- (010)-oriented Ni2Pd3PtSi3 surface (space group Amm2, #38), slab thickness = 5.3 Å: DFT-r2SCAN electron work function 4.64 eV
- (110)-oriented zinc-blende GaP surface (space group F-43m, #216), slab thickness = 7.8 Å: r2SCAN+rVV10 surface energy γ 1.04 J/m2; vs experiment: surface energy 1.9 J/m² (zinc-blende, (110) face)
- NiPtSi2 (space group Pmc2_1, #26): DFT-PBE (remark: doubtful: it includes the strain energy of another functional's geometry) E_f -0.55 eV/atom
- CoFe2Ni2 (space group Cm, #8): DFT-PBE E_f -0.01 eV/atom